{"formula": "ZrSnS3", "sg": "Pnma", "xc": "optB86b-vdW", "formation energy from the elements [eV/atom]": -1.2}
{"formula": "CdCl2-type NiI2", "xc": "optB88-vdW", "formation energy from the elements [eV/atom]": -0.1, "measured": "formation enthalpy -0.324 eV/atom (298 K)"}
{"formula": "CsAg5Te3", "sg": "P42/mnm", "xc": "vdW-DF3-opt2", "formation energy from the elements [eV/atom]": -0.3}
{"formula": "Rb2ZrF6", "sg": "P-3m1", "xc": "vdW-DF2", "formation energy from the elements [eV/atom]": -3.7}
{"formula": "Ti2AlC MAX phase", "xc": "DFT-r2SCAN", "formation energy from the elements [eV/atom]": -0.8}
{"formula": "zinc-blende AlN", "xc": "DFT-PBE", "formation energy from the elements [eV/atom]": -1.3, "measured": "AlN (hexagonal, P63mc): formation enthalpy -318 kJ/mol (298.15 K)"}
{"formula": "CsCl-type CsBr", "xc": "DFT-HSE06", "formation energy from the elements [eV/atom]": -1.9, "measured": "formation enthalpy -405.8 kJ/mol (298 K)"}
{"formula": "Ir2S3", "sg": "Pbcn", "xc": "r2SCAN+D3", "formation energy from the elements [eV/atom]": -0.5, "measured": "formation enthalpy -58.4 kcal/mol, or -0.506 eV/atom (298 K)"}